First-principles data

LaPtGa6 [P4/mmm] / r2SCAN meta-GGA / plasma frequency: 4.68 eV / rms Fermi velocity ⟨v_F²⟩^(1/2): 7.61 ×10⁵ m/s / bulk resistivity × electron mean free path: 18.1 ×10⁻¹⁶ Ω m² / minimum plasma frequency: 3.64 eV / ω$_p$,max: 5.13 eV / best-axis ρλ: 15.5 ×10⁻¹⁶ Ω m²
Hf$_8$In [I4/mmm] / r2SCAN meta-GGA / bare Drude plasma energy: 2.73 eV / lowest-energy plasmon: 16.66 eV / Q$_{LSP}$ (−ε′/ε″) at 633 nm: 0.18 / solar absorptance α$_s$ (opaque): 40 % / daylight transmittance of a 10 nm film: 25 % / width of the hyperbolic frequency range: 0.00 eV
NpFeC$_2$ [Amm2] / r2SCAN meta-GGA / shortest C–C distance: 1.42 angstrom / Fe–C nearest-neighbor distance: 1.94 angstrom / Np–C nearest-neighbor distance: 2.62 angstrom
AcHICl [R3m] / r²SCAN+rVV10 / elastic stiffness C11: 75.9 GPa / elastic stiffness C12: 18.9 GPa / elastic stiffness C13: 10.8 GPa / elastic stiffness C33: 22.7 GPa / elastic stiffness C44: 8.2 GPa / elastic stiffness C14: 1.9 GPa